crystal, theory, remark, result
MoO(CH₂CHCH₂)* → Mo(CH₂CHCH₂)* + O* on Mo(110), RPBE//rev-vdW-DF2, -, activation energy (Ea) relative to the adsorbed reactant state 0.82 eV
AlHI₂ adsorbed on the Al-terminated θ-CuAl₂(001) surface, rev-vdW-DF2, this method missed its lab check, "adsorption energy ΔE_ads (exothermic negative) -2.03 eV; E_form (ref. Al(s), HI(g), H₂(g)) -3.45 eV"